First-principles data

We ran DFT-PBEsol on orthorhombic ScGe2TaO6 [Amm2] and found that its formation energy is -2.3 eV per atom.
When LaY3Pd4O10 [Pm] (+2.4% biaxial strain in the (001) plane, other dimensions held) is calculated with DFT-PBEsol, the theoretical band gap is 1.1 eV.
We ran PBEsol+U on orthorhombic bismuth(III) arsenate (BiAsO4) [Pbcn] and found that its mean electron effective mass is 0.69 electron masses.
When hexagonal AlCo3Ge2 (aluminum cobalt germanide) [P6/mmm] (on the lattice of SnCo3Ge2) is calculated with DFT-r2SCAN, the mean distance to the nearest neighbour is 2.426 Å and the mean distance from the Al site to its 6 nearest neighbours is 2.561 Å.
When Ag4Ta2AsPO12 [P1] is calculated with WC (remark: doubtful: it includes the strain energy of another functional's geometry), the formation energy is -1.6 eV per atom.
We ran r2SCAN+D3(BJ) on triclinic ZnCdAl2Cl8 (zinc cadmium aluminum chloride) [P1] and found that its lowest optical phonon at the zone centre (negative if imaginary) is 35.02 cm⁻¹.
When tetragonal Sr-Cu-In compound SrCu2In2 [I4/mmm] (on the lattice of SrIr2In2) is calculated with DFT-r2SCAN, the resistivity at 300 K is 12 μΩ cm.
We ran optPBE-vdW on tetragonal digallium tritelluride (Ga2Te3) [I4_1md] (+0.75% biaxial strain in the (001) plane) and found that its theoretical smallest direct gap is 1.077 eV.